Computed values

Th3P4-type La3Se4 was studied in r²SCAN+rVV10, where its EFG Vzz (La) equals 4.45 ×10²¹ V/m², its η of the EFG at La equals 0.00, its absolute value of the nuclear quadrupole coupling constant of lanthanum equals 22.2 MHz, its frequency of the uppermost La NQR line equals 4.75 MHz, its EFG Vzz (Se) equals 2.83 ×10²¹ V/m² and its η of the EFG at Se equals 0.00.

Within r²SCAN, La2Rh (Cmcm) is found to have an EFG Vzz (Rh) of -10.9 ×10²¹ V/m² and a η of the EFG at Rh of 0.52.

NiRh4Ge2 (R-3m) was studied in r²SCAN, where its EFG Vzz (Ni) equals -0.86 ×10²¹ V/m², its η of the EFG at Ni equals 0.00, its absolute value of the nuclear quadrupole coupling constant of nickel equals 3.36 MHz, its frequency of the uppermost Ni NQR line equals 1.68 MHz, its EFG Vzz (Ge) equals 0.17 ×10²¹ V/m² and its η of the EFG at Ge equals 0.00.

Ba2GaSn3 (Pmm2) was studied in r²SCAN, where its EFG Vzz (Ga) equals -2.25 ×10²¹ V/m², its η of the EFG at Ga equals 0.66, its absolute value of the nuclear quadrupole coupling constant of gallium equals 9.31 MHz and its frequency of the uppermost Ga NQR line equals 4.98 MHz.